Calculated properties

crystal & symmetry & case & method & remark & result & observed \\
\hline
freestanding (100)-oriented cubic fluorite CeO2 (Fm-3m) film 6 cation layers thick & - & HF coverage of 1 per 29 Å² on each side & r2SCAN+rVV10 & not checked against measurements & surface energy (mean of both faces, relative to the crystal and free HF at 0 K) 0.62 J/m²; energy relative to the bulk cubic (fluorite, Fm-3m) phase and free HF at 0 K 191.3 meV per cation; energy change from the bare film (per HF taken up, negative if favorable) -2.380 eV & - \\
cobalt metal & P63/mmc & (20-21) surface, non-reconstructed, misoriented from (10-10), terraces capped by a narrowly spaced plane pair, energetically preferred edge termination at the PBEsol level, its lowest-coordination site being Co with 8 nearest neighbors & RPBE on rescaled PBEsol geometries & not checked against measurements & surface energy 2.14 J/m² & Co (Fm-3m): mean surface energy = 2.282 J/m² (high temperature, near melting point) \\
a free-standing (100) film of 6 cation layers cut from polar orthorhombic (Pca21) HfO2 & - & polar axis c, with 1 × (3 O replaced by 2 N) on each face per 25 Å² cell & r2SCAN on r2SCAN+rVV10 geometries & not checked against measurements & surface energy (mean of both faces, relative to the crystal and free NH3 and H2O at 0 K) 5.13 J/m² & - \\
T-phase (P42/nmc) Hf0.5Zr0.5O2 (101) film with 8 layers of metal ions and vacuum on both sides & - & indexing cell 3.6 × 3.6 × 5.2 Å, alternate-plane Hf/Zr order, substitution per face: 4 × (2 F for one O) per 45 Å² & PBEsol on r2SCAN+rVV10 geometries & not checked against measurements; it may have no barrier to the lower form; only metastable & surface energy (mean of both faces, relative to the crystal and free HF and H2O at 0 K) -0.84 J/m²; energy relative to the bulk monoclinic (P21/c) phase and free HF and H2O at 0 K -40.4 meV per cation; energy change from the bare film (per O replaced by 2 F, taking up HF and giving off H2O, negative if favorable) -1.444 eV; magnitude of the difference between its faces' vacuum levels 0.10 eV & - \\
free-standing (100) slab of polar orthorhombic (Pca21) ZrO2 with 3 cation layers & - & polar axis ∥ c, adsorbate-free & r2SCAN on r2SCAN+rVV10 geometries & not checked against measurements; it may have no barrier to the lower form; only metastable & surface energy (mean of both faces) 1.91 J/m²; energy relative to the bulk monoclinic (P21/c) phase 1070.5 meV per cation; magnitude of the difference between its faces' vacuum levels 0.23 eV & - \\
a free-standing (0001) film of 6 cation layers cut from hexagonal (P-3m1) La2O3 & - & indexed on a 3.9 × 3.9 × 6.1 Å cell, 2×2 cell, bare & LDA on r2SCAN+rVV10 geometries & not checked against measurements & surface energy (mean of both faces) 0.97 J/m²; energy relative to the bulk hexagonal (P-3m1) phase 268.6 meV per cation; magnitude of the difference between its faces' vacuum levels 0.00 eV & - \\
titanium(III) nitride & Fm-3m & (7 11 9) surface, unreconstructed (111)-vicinal surface (N termination), PBEsol lowest-energy edge at midway μ, N least coordinated with 3 neighbours, 1 fewer N per period than bulk and terraces & PBEsol & not checked against measurements & surface energy (chemical potentials midway between the pure elements' limits) 3.35 J/m² & - \\